Simulation summary

crystal; system; theory; remark; electron-impact ionisation rate coefficient for Maxwellian electrons at kT = 2 eV [m³/s]; electron-impact ionisation rate coefficient for Maxwellian electrons at kT = 3 eV [m³/s]; electron-impact ionisation rate coefficient for Maxwellian electrons at kT = 5 eV [m³/s]; electron-impact ionisation rate coefficient for Maxwellian electrons at kT = 10 eV [m³/s]
gaseous BH2(AsH3); name: (arsine)dihydridoboron; binary-encounter-Bethe (BEB) theory on G0W0 levels//ωB97X-D3(BJ); not checked against measurements; 8.6e-16; 4.2e-15; 1.9e-14; 7.7e-14